Calculated properties

Task: estimate the transition-state theory with Eckart tunneling on ωB97M-V//ωB97X-D3(BJ) result for the vapor-phase conversion of PtCl2(CO) into PtHCl2F(CO) via HF oxidative addition (remark: this method missed its lab check on rates; may be far slower at low pressure).
Answer: log10 of the rate constant in cm³ molecule⁻¹ s⁻¹ (100 °C, high-pressure limit) -29.1, log10 of the rate constant in cm³ molecule⁻¹ s⁻¹ (200 °C, high-pressure limit) -25.7, log10 of the rate constant in cm³ molecule⁻¹ s⁻¹ (300 °C, high-pressure limit) -23.4 and log10 of the rate constant in cm³ molecule⁻¹ s⁻¹ (400 °C, high-pressure limit) -21.8

Task: estimate the r2SCAN result for an H atom (of a hydroxyl; nearest O at 0.969 and 1.97 Å; its O has Ga at 1.94 Å (which has 5 O), Ga at 1.95 Å (5 O)) at interstitial H (charge +1; as a hydroxyl; nearest metals Ga at 2.5 Å, Ga at 2.6 Å, Ga at 2.6 Å, Ga at 3.1 Å and Ga at 3.2 Å) in amorphous In-Ga-Zn-O (In:Ga:Zn = 1:4:1) (remark: such values missed their lab check, which had only other elements; a learned potential made the glass).
Answer: quadrupole coupling C_Q of ²H 0.280 MHz and field-gradient asymmetry η 0.03

Task: estimate the RPBE//rev-vdW-DF2 result for atomic Rh bound to the phosphorus-modified Rh(111) surface (6.0 P adatoms per nm²) (periodic surface cell of 1.01 square nanometres) (remark: the same calculation in rev-vdW-DF2 missed its lab check on clean surfaces; the surface itself rearranges).
Answer: formation energy (against Rh(s)) -0.01 eV and change in adsorption energy from the clean surface (positive if weaker) -1.37 eV

Q: What does r2SCAN give for the (P_In–Be_In) defect complex in zinc-blende indium phosphide (charge 0, Cs symmetry, atom: the defect's P, with 4 P as neighbours) (remark: further local modes may be missing)?
A: The single-atom (Einstein) wavenumber (stiffest axis, with all other atoms held) is 295 cm-1, the single-atom (Einstein) wavenumber (middle axis, with all other atoms held) is 285 cm-1 and the single-atom (Einstein) wavenumber (softest axis, with all other atoms held) is 235 cm-1.

Task: estimate the r²SCAN+rVV10 result for a loss peak (mostly the O-H stretch of hydrogen-bonded OH bonded to Si; the higher in wavenumber of 2 such) in the infrared difference spectrum (after less before, reacting groups only, field normal to the surface, 20 cm-1 line width) of the step O-Ru(C5H5)(CO)2* + H2O → O-Ru(OH)(CO)2* + CpH (earlier: RuCpEt(CO)2 binds at O-H and loses Et as C2H6) on α-cristobalite SiO2(101) with 4.9 single silanols per nm² (1.6 nm² cell) (remark: such values missed their lab check in r2SCAN+rVV10; the product may have lower forms).
Answer: harmonic wavenumber 3625 cm-1

Q: What does ωB97M-V//ωB97X-D3(BJ) give for the bimolecular gas-phase exchange Pt(CH3)2(CO)2 + SiCl(CH3)3 → Pt(CH3)Cl(CO)2 + Si(CH3)4 (remark: not checked against measurements)?
A: The reaction enthalpy at 298 K is 13.3 kJ/mol, the Gibbs energy of reaction at 100 °C and 1 bar is 18.6 kJ/mol, the Gibbs energy of reaction at 200 °C and 1 bar is 19.9 kJ/mol, the Gibbs energy of reaction at 300 °C and 1 bar is 21.1 kJ/mol and the Gibbs energy of reaction at 400 °C and 1 bar is 22.4 kJ/mol.

Q: What does HSE06 on r²SCAN+rVV10 geometries give for monoclinic (P21/c) HfO2 with Y on 12.5% of the cation sites and Mo on 6.25% of the cation sites (stress-free, one quasi-random Hf26Y4Mo2O64 cell) (remark: not checked against measurements)?
A: The calculated band gap (counting any defect levels) is 2.9 eV.

Q: What does HSE06 give for the (O_i–O_i) defect complex in β-silicon nitride (total magnetization (μB): 1 for q = -1, 0 for q = -2)?
A: The transition level above valence band (-1/-2) is 2.49 eV and the transition level below conduction band (-1/-2) is 3.28 eV.

Q: What does LAK on r²SCAN geometries give for an O atom (bonded to 1 In and 2 Ga at 1.79 to 2.16 Å) in a-In-Ga-O (cation ratio In:Ga = 1:5) (pristine structure from quench run 4) (remark: such values missed their lab check; a learned potential made the glass)?
A: The quadrupole coupling C_Q of ¹⁷O is 4.74 MHz.

Task: estimate the G0W0@ωB97X-D3(BJ)//ωB97X-D3(BJ) result for gaseous MoCl4(OH) (name: tetrachloro(hydroxo)molybdenum) (remark: not checked against measurements).
Answer: binding energy of occupied level 1 (counted from the highest, with levels of like energy grouped) 9.5 eV, binding energy of occupied level 2 (counted from the highest, with levels of like energy grouped) 11.2 eV, binding energy of occupied level 3 (counted from the highest, with levels of like energy grouped) 11.4 eV, binding energy of occupied level 4 (counted from the highest, with levels of like energy grouped) 11.7 eV, binding energy of occupied level 5 (counted from the highest, with levels of like energy grouped) 11.9 eV and binding energy of occupied level 6 (counted from the highest, with levels of like energy grouped) 12.4 eV

Task: estimate the transition-state theory on rev-vdW-DF2//r²SCAN+rVV10 result for the reaction N2H4(g) + C2H5* → N2H3* + C2H6(g) (exchange with a surface group; the molecule's H atom bonds to the surface group's C atom, and the rest of the molecule stays on the surface) at a surface Ga atom on GaN(0001) with H background coverage around the reaction site (H on 3 of every 4 surface atoms, including a neighbouring Ga, 1.05 nm² slab cell) (remark: not checked against measurements; the barrier may be largely the molecule's release from another site).
Answer: log10 of the rate of crossing the barrier in s⁻¹ (from the gas at 1 Torr, per free site, 700 °C) 3.1, log10 of the rate of crossing the barrier in s⁻¹ (from the gas at 1 Torr, per free site, 900 °C) 2.9, log10 of the rate of crossing the barrier in s⁻¹ (from the gas at 1 Torr, per free site, 1100 °C) 2.8, log10 of the rate constant of crossing the barrier in s⁻¹ (from the adsorbed state, 700 °C) 6.1, log10 of the rate constant of crossing the barrier in s⁻¹ (from the adsorbed state, 900 °C) 7.2 and log10 of the rate constant of crossing the barrier in s⁻¹ (from the adsorbed state, 1100 °C) 8.1

Q: What does r2SCAN give for a Ga vacancy near the interface of SiO2 on the polar faces of Al0.25Ga0.75N (1.2 Å into the Al0.25Ga0.75N from interface 2, the N face, (000-1), of Al0.25Ga0.75N against SiO2, at a site bonded to 4 N) (remark: one site in one model; a metastable level in HSE06; the defect moves or rebonds away from this site; the same calculation in HSE06 missed its lab check)?
A: The transition level above valence band of Al0.25Ga0.75N (-1/-2) is 1.44 eV.

Q: What does r2SCAN give for an O atom (bonded to 2 In and 1 Ga; 3.20 Å from the defect) at an O vacancy (charge 0; the missing O was bonded to 3 In; nearest metals In at 1.7 Å, In at 2.1 Å, In at 2.5 Å, In at 3.1 Å and In at 3.1 Å) in amorphous In-Ga-Zn oxide (In:Ga:Zn = 4:1:1) (remark: not checked against measurements; a learned potential made the glass; it may ionize in a larger cell; with the core hole its sign may differ)?
A: The initial-state O 1s binding-energy shift (relative to its element's mean in the defect-free film) is 0.16 eV and the initial-state O 1s binding-energy shift (relative to the same atom without the defect) is 0.08 eV.

Task: estimate the HSE06-D3(BJ)//r²SCAN+rVV10 with a ωB97M-V cluster correction result for the etch step (*Si)SiF3 + HCl(g) → *SiH + SiClF3(g) (HCl breaking the last Si-Si back bond; once the site has reacted with 2 HF) on H-Si(110) surface with each top Si atom singly terminated (lateral cell size: 1.25 nm²) (remark: r2SCAN+rVV10 missed its lab check on barriers; a lower path may exist).
Answer: activation barrier (from the adsorbed state) 3.02 eV and transition-state energy (relative to the separated reactants) 2.83 eV

Q: What does LDA give for a perovskite cell of 8 CaTiO3 units with co-substitution of 4 Ca by La and 4 Ti by Sc (SQS, no configurational averaging, zero stress, space group: P1, pseudocubic axes: a ≤ b ≤ c) (remark: not checked against measurements; the perovskite cell's tilts and polarity may come from its cation order; the cell is polar, so this may be a frozen ferroelectric's response; includes local shifts around the defects)?
A: The ionic polarization from formal charges is 3.7 μC/cm².

Task: estimate the rev-vdW-DF2 result for the band of the symmetric Mo-O stretch of O bonded to Hf and Mo (one mode per cell) at the reacting site before the step O-MoO2Cl* + H2O → O-MoO2(OH)* + HCl (earlier: MoO2Cl2 binds at O-H and loses Cl as HCl) on hydroxyl-terminated monoclinic HfO2(-111) with 2.3 terminal and 2.3 bridged OH per nm² (slab model with a cell area of 1.3 nm²).
Answer: mean length of the stretching bonds 1.769 Å